SrGa₂O(BO₃)₂ [R-3c, #167] | HSE06 hybrid DFT | formation energy -2.4 eV per atom
HfRu₃B [Pm-3m, #221] | r2SCAN meta-GGA | formation energy -0.5 eV per atom